{"compound": "CaLiP", "space_group": "P-62m", "method": "AM05", "Debye temperature from elastic constants [K]": 532.7}
{"compound": "Al2Ca", "space_group": "P6/mmm", "system": "initial space group P6/mmm", "method": "PBE", "Debye temperature from elastic constants [K]": 469.8}
{"compound": "HfO6Pb2Ti", "space_group": "P4mm", "method": "r2SCAN", "Debye temperature from elastic constants [K]": 331.8}
{"compound": "FeLiO4Sn", "space_group": "I-4m2", "method": "SevenNet-0 (machine-learned potential)", "Debye temperature from elastic constants [K]": 395.1}
{"compound": "AlN7Sc6", "space_group": "C2/m", "method": "PBE", "Debye temperature from elastic constants [K]": 884.0}
{"compound": "wurtzite AlP", "experiment": "AlP (F-43m): Debye temperature 687 K (300 K)", "method": "PBE", "Debye temperature from elastic constants [K]": 535.2}
{"compound": "ordered InP0.5As0.5", "space_group": "Pmn21", "method": "PET-OMat-S (machine-learned potential)", "Debye temperature from elastic constants [K]": 260.1}
{"compound": "fcc Au", "experiment": "Debye temperature 165 K (fcc)", "method": "PBE", "Debye temperature from elastic constants [K]": 130.3}
{"compound": "As2Ga3InSb2", "space_group": "Pm", "method": "SevenNet-0 (machine-learned potential)", "Debye temperature from elastic constants [K]": 196.9}
{"compound": "Ni", "space_group": "I4/mmm", "experiment": "Ni (Fm-3m): Debye temperature 440 K (calorimetric, low-temperature limit)", "method": "LDA", "Debye temperature from elastic constants [K]": 505.2}
{"compound": "delafossite AlAuO2", "space_group": "R-3m", "method": "LDA", "Debye temperature from elastic constants [K]": 430.9}
{"compound": "CaGe2", "space_group": "P-3m1", "method": "PBEsol", "Debye temperature from elastic constants [K]": 294.9}